Simulation summary

According to HSE03, IrBaSiO6 (space group P312) (+1% uniaxial strain parallel to [11-20]) has a magnetic moment per atom of 0.33 μB per atom. According to HSE06, RuTeF (space group P3m1) has a magnetic moment per atom of 0.33 μB per atom. At the r²SCAN+D3(BJ)+SOC level, 1T-vanadium diselenide shows a magnetic moment per atom of 0.36 μB per atom. According to HSE06, InMn2CuTe4 (space group I-42m) has a magnetic moment per atom of 0.00 μB per atom.